Computed values

With PBEsol (partly with r²SCAN force constants) + T-matrix and Boltzmann transport, we obtain for a Pb(Si) center in 3C-carborundum (space group F-43m) (with 1 × 10²⁰ cm⁻³ of charge-neutral defects) (remark: the same calculation in r2SCAN missed its lab check; from a small supercell, whose images affect the defect strongly) a mean phonon-defect scattering rate at 2 THz (mass perturbation only) of 5.6 ns⁻¹, a mean phonon-defect scattering rate at 3 THz (mass perturbation only) of 100 ns⁻¹, a mean phonon-defect scattering rate at 4 THz (mass perturbation only) of 810 ns⁻¹, a mean phonon-defect scattering rate at 6 THz (mass perturbation only) of 100 ns⁻¹, a mean phonon-defect scattering rate at 8 THz (mass perturbation only) of 63 ns⁻¹ and a mean phonon-defect scattering rate at 12 THz (mass perturbation only) of 69 ns⁻¹. Calculations on the reaction Mo(C2H5)Cp2Cl* → Mo(C2H4)Cp2Cl* + H* on Mo(110) with RPBE//rev-vdW-DF2 (remark: the barrier may be far too high, as the path may not begin at the reactant's lowest pose; only an estimate, as no saddle converged) yield an activation barrier relative to the adsorbed reactant of 0.64 eV. Calculations on the reaction MoOF4 → MoOF3* + F* on clean TiSi2(001) with the C54 structure (10 Pa gas pressure, 1.57 nm² cell) with transition-state theory on rev-vdW-DF2//r²SCAN+rVV10 (remark: this method missed its lab check on sticking probabilities; a lower, reacted state exists; an upper limit; no saddle was found; the slab has a lower form) yield a base-10 logarithm of the reactive sticking coefficient, 250 °C of 0.0. With r2SCAN, we obtain for a Nb(Hf) center in monoclinic hafnium(IV) oxide (defect charge of +1) (remark: such values missed their lab check, which had only other elements; the frozen core may make Hf's shifts 10 to 20% too large) an initial-state Hf 4f BE shift vs. pristine bulk (one atom, 3.3 Å from defect center) of 0.27 eV, an initial-state ΔEB(Hf 4f), defective minus perfect crystal, for a single atom 3.4 Å from the defect centre (lower signed value of 2 site types there) of 0.18 eV, a Hf 4f BE(defective) − BE(pristine), initial state only, 2-atom mean for the higher-valued of 2 kinds of site at 3.4 Å from the defect centre of 0.25 eV, an initial-state Hf 4f core-level binding-energy shift relative to the perfect crystal, averaged over 2 atoms 3.5 Å from the defect center of 0.17 eV, an initial-state Hf 4f BE shift vs. pristine bulk (one atom, 3.6 Å from defect center) of 0.19 eV and an initial-state Hf 4f BE shift vs. pristine bulk (one atom, 3.9 Å from defect center) of 0.31 eV.